Computed values

## H-transfer step from adsorbed CH3NHC to the W(110) surface, CH3NHC* → CH3NC* + H*
RPBE//rev-vdW-DF2 results
remark: not checked against measurements
energy change of the surface reaction, each species adsorbed on its own: -0.52 eV

## Si(001) 2×1 surface without co-adsorbates, reaction GaCl2* → GaCl* + Cl* (decomposition of an adsorbed fragment; the group's Cl moves to a surface Si atom that is three or more bonds from its site, and its Ga atom bonds to a surface Si atom that is two bonds from its site) at the two atoms of one dimer (Si-GaCl2 and Si-Cl), lateral cell area of 2.36 nm²
HSE06-D3(BJ)//r²SCAN+rVV10 results
remark: not checked against measurements; the reference surface isn't in its lowest form
E_rxn to the product, at the best site located: -1.05 eV